[Hartree-Fock] La4SOSe4 (#38) (remark: doubtful: it includes the strain energy of another functional's geometry): energy relative to the composition-weighted average of La2SSe2 and La2OSe2 in their Cmcm forms = -15.21 meV per atom